Calculated properties

substitutional F on the O site in amorphous In-Ga-O (In:Ga = 1:5), on a threefold O site with Ga (1.82, 1.85 Å) and In (2.13 Å) neighbors in the defect-free host, Fermi energy at the conduction band edge, with respect to ½F2 and ½O2 by DFT-r2SCAN (remark: a learned potential made the glass; not checked against measurements; one site in one model) => formation energy (charge +1) -0.12 eV
Mo(PF2)(PF3)3 on Mo(110) by rev-vdW-DF2 (remark: this method missed its lab check) => formation energy (against Mo(s), HF(g), PH3(g) and H2(g)) -9.73 eV
BH2 on Cl-precovered Rh(111) (7.0 Cl/nm²), slab cell with a surface area of 1.01 nm² by r2SCAN+rVV10//rev-vdW-DF2 (remark: the same calculation in rev-vdW-DF2 missed its lab check on clean surfaces; the slab's lower magnetic state isn't used) => formation energy (against BH3(g) and H2(g)) -1.68 eV, change in adsorption energy from the clean surface (positive if weaker) 0.85 eV
CCC on Ru(10-15) by rev-vdW-DF2 (remark: this method missed its lab check) => formation energy (against CH4(g) and H2(g)) 3.87 eV
substitutional nitrogen impurity (N_O) in amorphous InGaZnO4, EF at CBM, vs. ½N2 and ½O2, original O-site coordination: 1 Ga (1.92 Å) + 3 Zn (1.94, 1.99, 2.06 Å) by DD-PBE0 (remark: a learned potential made the glass; not checked against measurements, and a related check on crystals missed; one site in one model) => formation energy (charge +1) 6.41 eV, formation energy (charge -1) 3.19 eV
an interstitial O2 molecule in amorphous In-Ga-Zn oxide (In:Ga:Zn = 3:1:2), at a site beside a void where it rests at charge 0 as a triplet O2 molecule, with O bonded to In at 2.64 Å, and O bonded to In at 2.53 Å, In at 2.59 Å, Fermi level at the conduction band minimum, against O2 gas by DFT-HSE06 (remark: a learned potential made the glass; not checked against measurements, and a related check on crystals missed; without dispersion; one site in one model) => formation energy (charge 0) 2.11 eV, formation energy (charge -1) 1.03 eV, formation energy (charge -2) 0.09 eV
a-In-Ga-Zn-O (In:Ga:Zn = 3:2:1) containing an O_i defect, at a site where it rests at charge 0 as a peroxide ion, with O bonded to Ga at 1.94 Å, Ga at 2.00 Å, and O bonded to Zn at 1.97 Å, Zn at 2.35 Å, Fermi level at the conduction band minimum, against ½O2 by DFT-HSE06 (remark: a learned potential made the glass; not checked against measurements, and a related check on crystals missed; one site in one model) => formation energy (charge 0) 1.19 eV, formation energy (charge -2) -0.52 eV
substitutional F on the O site in amorphous In-Zn-O (In:Zn = 1:5), EF = EC, relative to ½F2 and ½O2, O site with Zn neighbors at 1.93, 1.99, 2.04 and 2.07 Å in the pristine host by DFT-HSE06 (remark: a learned potential made the glass; not checked against measurements; one site in one model) => formation energy (charge +1) -1.31 eV
CHOH on Ir(111) by optB88-vdW//rev-vdW-DF2 (remark: the same calculation in rev-vdW-DF2 missed its lab check) => formation energy (against CH4(g), H2O(g) and H2(g)) 0.92 eV
interstitial F in amorphous In-Ga-Zn oxide (In:Ga:Zn = 5:1:3), at a site where it rests at charge -1 as a fluoride ion, with F bonded to Ga at 1.99 Å, In at 2.21 Å, Fermi level at the conduction band minimum, against ½F2 by DFT-HSE06 (remark: a learned potential made the glass; not checked against measurements; one site in one model) => formation energy (charge -1) -2.80 eV
SiClI2 adsorbed on the (111) facet of NiSi2 with Si as the terminating layer by r2SCAN+rVV10//rev-vdW-DF2 (remark: the same calculation in rev-vdW-DF2 missed its lab check) => formation energy (against HCl(g), SiH4(g), HI(g) and H2(g)) -3.47 eV
peroxy linkage formed by self-trapped holes (charge state +2) in an amorphous oxide of Ga and Zn in the atomic ratio 2:1, located within a few Å of an O atom contributing to the VBM, whose bonds were originally 1.86 Å to Ga and 1.88 and 2.00 Å to Zn, εF at the CBM, relative to the defect-free host by DFT-r2SCAN (remark: a learned potential made the glass; not checked against measurements, and a related check on crystals missed; one site in one model; includes a lasting rearrangement of the glass; the holes would rather be in the valence band) => formation energy (charge +2) 4.14 eV
SiH2CH3 adsorbed on Si-terminated PtSi(011) (axes b < a < c) by r2SCAN+rVV10//rev-vdW-DF2 (remark: the same calculation in rev-vdW-DF2 missed its lab check) => formation energy (against CH4(g), SiH4(g) and H2(g)) -0.92 eV
CHCHCHCHC on the Ru/Si-terminated CsCl-type RuSi(110) surface by optB88-vdW//rev-vdW-DF2 (remark: the same calculation in rev-vdW-DF2 missed its lab check; the surface itself rearranges) => formation energy (against CH4(g) and H2(g)) 5.68 eV
C2H5 on Si-terminated hexagonal MoSi2(10-11) by r2SCAN+rVV10//rev-vdW-DF2 (remark: the same calculation in rev-vdW-DF2 missed its lab check) => formation energy (against CH4(g) and H2(g)) 0.60 eV
substitutional F on the O site in amorphous Ga-Zn-O (Ga:Zn = 5:1), on a threefold O site with Ga (1.80, 1.83 Å) and Zn (2.03 Å) neighbors in the defect-free host, Fermi energy at the conduction band edge, with respect to ½F2 and ½O2 by HISS (remark: a learned potential made the glass; not checked against measurements; one site in one model) => formation energy (charge +1) 0.21 eV
Pt(CH3)3 on Pt(111) by RPBE//rev-vdW-DF2 (remark: the same calculation in rev-vdW-DF2 missed its lab check) => formation energy (against Pt(s), CH4(g) and H2(g)) 2.63 eV
CoAl(110) slab, Al/Co-terminated, with adsorbed atomic P by rev-vdW-DF2 (remark: this method missed its lab check) => formation energy (against PH3(g) and H2(g)) -1.59 eV
CH2CHCH on Cu(111) by optB88-vdW//rev-vdW-DF2 (remark: the same calculation in rev-vdW-DF2 missed its lab check) => formation energy (against CH4(g) and H2(g)) 3.89 eV
substitutional F on the O site in amorphous In-Zn-O (In:Zn = 1:3), substituting for O that had Zn neighbors at 1.98, 2.03 and 2.04 Å and one In at 2.06 Å, Fermi energy at the conduction band edge, with respect to ½F2 and ½O2 by HSE06 (relaxed in HSE06) (remark: a learned potential made the glass; not checked against measurements; one site in one model) => formation energy (charge +1) -1.51 eV
CH3CH(CH2)CH3 adsorbed on (111)-oriented, Al/Sc-terminated Al3Sc after predeposition of 13.8 Al atoms per nm², slab cell with a surface area of 1.16 nm² by rev-vdW-DF2 (remark: this method missed its lab check on clean surfaces) => formation energy (against CH4(g) and H2(g)) 2.20 eV, change in adsorption energy from the clean surface (positive if weaker) 0.15 eV
cyclic C(CHCH2)CHCHCHCH adsorbed on the Co(0001) surface by optB88-vdW//rev-vdW-DF2 (remark: the same calculation in rev-vdW-DF2 missed its lab check) => formation energy (against CH4(g) and H2(g)) 6.03 eV
Ti(N(CH3)2)2Cp adsorbed on Si-terminated C49-TiSi2(021) (axes a < c < b) by r2SCAN+rVV10//rev-vdW-DF2 (remark: the same calculation in rev-vdW-DF2 missed its lab check; some starts fell apart, so it may be short-lived) => formation energy (against Ti(s), CH4(g), NH3(g) and H2(g)) 6.74 eV
CHNH2 adsorbed on the Al/Rh termination of RhAl(110) by r2SCAN+rVV10//rev-vdW-DF2 (remark: the same calculation in rev-vdW-DF2 missed its lab check) => formation energy (against CH4(g), NH3(g) and H2(g)) 1.29 eV